Calculated properties

Ge3Si3N8 in P-6, neutral germanium monovacancy (V_Ge), supercell size: 42 atoms; r2SCAN+D3(BJ)-ATM; net μ_spin per cell: 4 Bohr magnetons; largest atomic spin magnetic moment: 0.675 Bohr magnetons
molybdenum sulfoselenide in C2/m, atomically thin sheet, 2L; HSE06@PBE; EA: 3.73 eV